DFT results

At the DFT-LDA level, ordered Hf₀.₇₅Zr₀.₂₅O₂ (P4̄m2) (-3% isotropic strain within the (001) plane) shows a calculated direct band gap of 4.455 eV.
At the PBE0@PBE level, LaOS (Cmce) shows a calculated direct band gap of 3.994 eV.
According to HSE06 hybrid DFT, BiCs₂I₆In (R3) (applied [11̄00]–[0001] shear of +2.25%) (remark: doubtful: the cells may differ in a second way, such as a distortion that only some of them made, so their differences needn't come from the stated change) has a calculated direct band gap of 0.776 eV and a hole effective mass (harmonic mean over directions) of 0.082 m₀.
At the MS2 level, AlGeO₅Y (Pbam) (+3% isotropic strain within the (010) plane) shows a calculated direct band gap of 4.236 eV.
At the DFT (PBEsol) level, AgBa₂O₄Y (P4/mmm) (P = 5 GPa) shows a calculated direct band gap of 1.874 eV.
At the HISS level, C₂N₂Se (Cmce) (P = 4 GPa) shows a calculated direct band gap of 4.825 eV.
At the HSE06+D3(BJ) level, C₂₀H₁₀Cl₈O₄ (P1̄) shows a calculated direct band gap of 3.128 eV and a hole effective mass (harmonic mean over directions) of 2.453 m₀.
At the HSE06 hybrid DFT level, ordered In₀.₄Ga₀.₂Al₀.₄As (I4̄m2) shows a calculated direct band gap of 1.385 eV.
At the HSE06 hybrid DFT level, KAgC2N2 (R-3m) shows a calculated direct band gap of 5.044 eV and a hole effective mass (harmonic mean over directions) of 3.149 m₀.
According to HSE06 hybrid DFT, BaO₃Sn₂ (C2/c) (P = 2 GPa) has a calculated direct band gap of 2.232 eV and a median of the optical transition energies of 5.524 eV.
According to HISS, C₁₈H₈N₄O₂ (C2/m) (P = 1 GPa) has a calculated direct band gap of 3.027 eV.
According to HSE06 hybrid DFT, Ca2ZnWO6 (I4/m) has a calculated direct band gap of 4.548 eV and a median of the optical transition energies of 9.095 eV.
At the HSE06 hybrid DFT level, CdZn7O8 (P3m1) (+1% biaxial strain in the (11-20) plane) shows a calculated direct band gap of 1.702 eV, a strain energy per atom of 1.438 meV/atom and a mean biaxial stress (tension positive) of 1.958 GPa.
At the HSE06 hybrid DFT level, BeHg₄Te₅ (I4̄) shows a calculated direct band gap of 0.627 eV.
At the HSE06+D3(BJ) level, TeSe3O8 (Pm) shows a calculated direct band gap of 4.810 eV and a median of the optical transition energies of 8.130 eV.
According to HSE06 hybrid DFT, Pb₇Se₆Te (C2/m) has a calculated direct band gap of 0.858 eV.